DFT results

La-Pb-Sn compound La2Pb5Sn3 [#123], (001) surface by the study of adsorption in HSE06 (starting from r²SCAN's structures) → HSE06 adsorption energy of O 0.94 eV
TbAl2Si2 (terbium aluminum silicide) [#164] by r2SCAN meta-GGA → G 47 GPa, modulus of elasticity 120 GPa